First-principles data

reactant complex of the gas-phase ligand exchange Pt(acac)2 + BH3 → PtH(acac) + BH2OC(CH3)(CHC(CH3)(O)), singlet; acac: acetylacetonate; ωB97X-D3(BJ); scissile Pt–O bond distance 2.01 angstrom; Pt–O Mayer BO (bond cleaved in the reaction) 1.10; scissile B–H bond distance 1.21 angstrom; B–H Mayer BO (bond cleaved in the reaction) 0.97; r_Pt–H (bond formed during the reaction) 3.09 angstrom; Mayer bond order of the new Pt–H bond made by the reaction 0.00
product complex of the gas-phase ligand exchange Pt(acac)2 + AlH(CH3)2 → PtH(acac) + Al(acac)(CH3)2, singlet; acac: acetylacetonate; ωB97X-D3(BJ); scissile Pt–O bond distance 3.30 angstrom; Pt–O Mayer BO (bond cleaved in the reaction) 0.05; scissile Al–H bond distance 3.19 angstrom; Al–H Mayer BO (bond cleaved in the reaction) 0.00; r_Pt–H (bond formed during the reaction) 1.55 angstrom; Mayer bond order of the new Pt–H bond made by the reaction 0.98
product complex of the gas-phase ligand exchange Pt(acac)2 + Zn(C2H5)2 → Pt(C2H5)(acac) + Zn(C2H5)(acac), singlet; acac: acetylacetonate; ωB97X-D3(BJ); scissile Pt–O bond distance 2.06 angstrom; Pt–O Mayer BO (bond cleaved in the reaction) 0.32; scissile Zn–C bond distance 4.49 angstrom; Zn–C Mayer BO (bond cleaved in the reaction) 0.00; r_Pt–C (bond formed during the reaction) 2.02 angstrom; Mayer bond order of the new Pt–C bond made by the reaction 1.03